First-principles data

1. silicon (Fd-3m, no. 227), in uniaxial strain normal to (111), lateral lattice held: r2SCAN true stress in tension at 18% strain 20.9 GPa, true stress in tension at 21% strain 20.5 GPa